With PET-OMat-S (machine-learned potential), we obtain for Ru8Si (No. 139) (-2.4% uniaxial strain along [110]) an E_strain of 6.364 meV per atom and a σ (uniaxial, tension positive) of -6.080 GPa. With PET-OMAD-S (machine-learned potential), we obtain for Al3As2InP2 (No. 156) (-1% uniaxial strain along [11-20]) an E_strain of 0.709 meV per atom and a σ (uniaxial, tension positive) of -0.977 GPa. With vdW-DF2, we obtain for 2H-MoTe2 (+4.5% shear strain between [1-100] and [0001]) an E_strain of 1.016 meV per atom and a τ of 0.206 GPa. Calculations on Ge3SnSe2Te2 (P4mm) (-0.8% uniaxial strain along [110]) with DFT-PBEsol yield an E_strain of 0.890 meV per atom and a σ (uniaxial, tension positive) of -1.336 GPa. With MACE-MPA-0 (machine-learned potential), we obtain for ilmenite-type CuO3V (No. 148) (+4.5% uniaxial strain along [0001], other dimensions held) an E_strain of 12.16 meV per atom and a σ (uniaxial, tension positive) of 7.124 GPa. With SG4, we obtain for kesterite Cu2Se4SnZn (+1.5% biaxial strain in the (110) plane) an E_strain of 3.276 meV per atom and a half-trace of the in-plane stress tensor (compression negative) of 1.612 GPa. With DFT-r2SCAN, we obtain for Ga5In2PSb6 (No. 160) (+3.6% uniaxial strain along [0001]) an E_strain of 11.20 meV per atom and a σ (uniaxial, tension positive) of 3.428 GPa. With SevenNet-0 (machine-learned potential), we obtain for HgZnO2 (R-3m) (-0.8% biaxial strain in the (10-10) plane) (remark: doubtful: a label or description may not fit the structure that was computed) an E_strain of 1.671 meV per atom and a half-trace of the in-plane stress tensor (compression negative) of -1.866 GPa. With MEAM (force field), we obtain for NiPt (No. 10) (+2% uniaxial strain along [001]) an E_strain of 3.196 meV per atom and a σ (uniaxial, tension positive) of 3.889 GPa. With PET-OMAD-S (machine-learned potential), we obtain for Cl4K2Pb (No. 12) (-1.6% biaxial strain in the (001) plane) an E_strain of 1.315 meV per atom and a half-trace of the in-plane stress tensor (compression negative) of -0.436 GPa. Calculations on Cu3Sn (No. 194) (-1.2% biaxial strain in the (11-20) plane) with DFT-PBEsol yield an E_strain of 1.895 meV per atom and a half-trace of the in-plane stress tensor (compression negative) of -1.903 GPa. Calculations on N2TaW (No. 187) (-3.6% biaxial strain in the (0001) plane) with PET-OMat-S (machine-learned potential) yield an E_strain of 53.11 meV per atom and a half-trace of the in-plane stress tensor (compression negative) of -22.98 GPa. With DFT-PBEsol, we obtain for Mg2ZrPbO6 (R3) (+2% biaxial strain in the (0001) plane) an E_strain of 8.299 meV per atom and a half-trace of the in-plane stress tensor (compression negative) of 5.807 GPa. With GAM, we obtain for In2Ga3As2Sb3 (R3m) (+0.8% biaxial strain in the (0001) plane) an E_strain of 0.902 meV per atom and a half-trace of the in-plane stress tensor (compression negative) of 0.681 GPa. Calculations on Co4Fe4Ga4NbTa3 (No. 215) (+3% biaxial strain in the (111) plane) with DFT-PBEsol (remark: doubtful) yield an E_strain of 28.50 meV per atom. Calculations on BaIn2O4 (R-3m) (+5.4% shear strain between [1-100] and [11-20]) with rev-vdW-DF2 yield an E_strain of 2.662 meV per atom and a τ of 0.905 GPa.